Calculated properties

Crystal	Symmetry	System	Theory	Remark	Result
O-doped 4H-SiC (P6₃mc, 1.56% of Si sites substituted, 7.6×10²⁰ cm⁻³)	-	periodic array of neutral dopants, site beside 4 C (hexagonal), at the undoped r2SCAN lattice, site symmetry m, no spin-orbit coupling	TASK on r2SCAN geometries	not checked against measurements; another form is close in energy, and other methods may prefer it	M_rms·V_cell for dopant scattering of electrons (q = 1.18 Å⁻¹, states 0.00 eV from E_c) 40 eV Å³
Ge(100) 2×1 with both atoms of every dimer bearing one H, and Cl in place of 4.7 H per nm²	-	1.28 nm² cell	r2SCAN+rVV10	-	mean Bader charge of added Cl bonded to 1 Ge -0.53 e; average Cl–Ge distance for added Cl with 1 bonded Ge neighbours 2.160 Å
TiN(001)/HfO2(010)/TiN(001) heterostructure with HfO2 in the monoclinic phase	-	Ti atom (bonded to 5 N at 2.06 to 2.12 Å; 2.2 Å from the defect's centre; 2.1 Å into the electrode from the electrode's outer plane) at an N vacancy (4.2 Å into the electrode from the electrode's outer plane) in a stack	LAK ΔSCF on r2SCAN geometries	atoms' shifts narrowly missed their lab check; one small model of the interface; the stack has a lower, rebuilt form	Fermi-level-referenced Ti 2p3/2 binding energy (calibrated with one measured line) 454.60 eV; Ti 2p XPS chemical shift from the mean line of the electrode interior in the defect-free stack -0.37 eV
gas-phase dissociative ionization e⁻ + TeMe(OSiMe3) → Te(OSiMe3)⁺ + CH3 + 2 e⁻	-	-	PBE0-D3(BJ)//ωB97X-D3(BJ)	not checked against measurements	thermochemical threshold at 0 K 10.04 eV
adsorbate-free Ru (0001) facet	-	surface Ru atom (bonded to 9 Ru, and to O and C of the adsorbate; level with the adsorbate-free surface's top heavy atom; one of 3 alike) beside intact adsorbed Cr(CO)6, coverage 0.99 per nm²	r2SCAN+rVV10	at best metastable, as a reacted form is lower	length of the shortest ruthenium–ruthenium bond 2.55 Å; longest Ru-Ru bond distance 2.76 Å; Ru(surface)-O(adsorbate) bond distance 2.10 Å; Ru(surface)-C(adsorbate) bond distance 2.14 Å
aq. reaction producing HfF3Cl + Hf(OH)3(NH2) from HCl + Hf(OH)3(NHHfF3)	-	undissociated molecules at 1 mol/L in pure water, no explicit solvent	DLPNO-CCSD(T)/CBS//B3LYP-D4 plus ωB97M-V/SMD solvation	checked against only a few measurements	reaction free energy at 25 °C -68.2 kJ mol⁻¹
Al solute at the Σ5 (310)[001] STGB in bcc W	-	substituting for W, 1.26 solute atoms per nm²	r2SCAN + Landauer transport	this method missed its lab check on pure metals' clean boundaries; may not be converged	added area-specific resistance vs. the undoped boundary 0.16 fΩ m²; area-specific resistance 1.30 fΩ m²; mean reflection coefficient for electrons 53.0 %; specific Landauer conductance (per unit area) 0.4088 ×10¹⁵ S/m²
interface model of orthorhombic Hf0.5Zr0.5O2(100) on a-SiO2	-	Hf atom (bonded to 6 O at 2.00 to 2.19 Å; 2.4 Å from the defect's centre; 3.4 Å into the orthorhombic Hf0.5Zr0.5O2 from the interface) at an O vacancy (charge +2; 4.5 Å into the orthorhombic Hf0.5Zr0.5O2 from the interface) in a stack	PBEsol ΔSCF on HSE06 geometries	atoms' shifts narrowly missed their lab check; one small model of the interface; the alloy is an ordered stand-in; the frozen core made Hf's shifts 21% too large in test molecules	Hf 4f core-level shift from the average line within undefected orthorhombic-phase Hf0.5Zr0.5O2 0.14 eV; Hf 4f shift, initial-state part, relative to the mean line inside the defect-free orthorhombic Hf0.5Zr0.5O2 0.09 eV; final-state contribution to the Hf 4f core-level shift relative to the average line inside defect-free orthorhombic Hf0.5Zr0.5O2 0.05 eV
a CuInP2S6-type monolayer of CuAlP2Se6	-	relaxed from a polar start, dipole pointing up	r2SCAN+rVV10	another form is lower than the polar one	lattice parameter a 6.293 Å
SiO2 on Si(110)	-	O atom (bonded to 2 Si at 1.61 to 1.63 Å with an angle of 160°; 3.5 Å from the defect's centre; 2.8 Å into the amorphous SiO2 from the interface) at a Si dangling bond (backed by two O and one Si) with added SH (charge 0; 2.1 Å into the amorphous SiO2 from the interface) in a stack	HSE06 hybrid DFT	one small model of the interface	O IAO charge (ground state) -0.92 e
ferroelectric orthorhombic hafnium dioxide	-	Al-on-Hf substitution paired with a Ta-on-Hf substitution, in its lowest form at each charge	HSE06 hybrid DFT	not checked against measurements	transition level ε(1+/0) measured from the VBM 0.88 eV; linear pressure coefficient of ε(+1/0) − E_VBM -3 meV/GPa; pressure coefficient of the depth of the (+1/0) charge transition level below the conduction band edge 12 meV/GPa
rutile stannic oxide	P42/mnm, No. 136	C-on-O substitution, charge -1, 1 unpaired electron, no free-carrier scattering, 1e20 defects/cm³, averaged over directions	r2SCAN + T-matrix and Boltzmann transport	this method missed its lab check on dopants that give free carriers; the defect's scattering is probably a little low; leaves out scattering by the defect's spin or reorientation	relative decrease in lattice thermal conductivity κ_L at 300 K 9.6 %; defect contribution to the thermal resistivity at 300 K 2.3 m K/kW